| Formula | System | Method | Remark | Shortest nonbonded H···F distance between adsorbate H and surface F [angstrom] | Largest C-O bond length change upon adsorption [angstrom] |
|---|---|---|---|---|---|
| Si(OEt)4 adsorbed on fluorinated rutile SnO2(110), with 4.7 terminal F and 4.7 bridging F per nm² | non-dissociative adsorption, θ = 0.78 nm⁻² | r2SCAN+rVV10 | the gap nearly closes, so it's sensitive to the cell and method | 2.32 | 0.017 |